Calculated properties

tetragonal yttrium oxychloride, neutral V_Cl, 24-atom supercell
functional: r2SCAN+rVV10
calculated widest gap near the Fermi level: 3.519 eV
calculated gap between filled and empty levels: 0.553 eV

tetragonal PTO (space group P4mm, No. 99), Ge_Pb, 1 in every 8 substituted
functional: DSH
calculated widest gap near the Fermi level: 3.531 eV
calculated gap between filled and empty levels: 3.531 eV